Calculated properties

crystal  system  theory  remark  adsorbate formation energy, averaged over all adsorbates at 8.1/nm², with respect to CH4(g), H2O(g) and H2(g) [eV]
CH3O-covered Al/Cu-terminated η2-CuAl(001) surface (axes b < c < a)  slab cell with a surface area of 1.23 nm²  RPBE//rev-vdW-DF2  not checked against measurements; the surface itself rearranges; at best metastable in rev-vdW-DF2; may be far too high, as forms that rebuild the surface were set aside  0.63